DFT results

intermetallic Sc₄IrNiCu₂ [R3̄m], Pt substitutional on Ni, 1-in-4 replacement; DFT-HSE06; density of states within about 0.4 eV of the Fermi level: 0.518 states/eV per atom
barium hafnium arsenide BaHfAs₂ [C2/m]; MS0; density of states within about 0.4 eV of the Fermi level: 0.160 states/eV per atom
SrAgVTe3 [P21/m]; optPBE-vdW; density of states within about 0.4 eV of the Fermi level: 0.511 states/eV per atom; spin polarisation near the Fermi level: 86.31 %; largest spin moment on one atom: 2.058 μB
Ti₂C (dititanium carbide) [P3̄m1], neutral C vacancy, 27-atom host supercell; r2SCAN+rVV10; density of states within about 0.4 eV of the Fermi level: 0.839 states/eV per atom